First-principles data

We ran AM05 on Ba2Y2LiCuSe6 (Pm) (remark: doubtful: it includes the strain energy of another functional's geometry) and found that its energy of mixing from BaYCuSe3 and BaYLiSe3 in the P21/m structure is -3.514 meV/atom.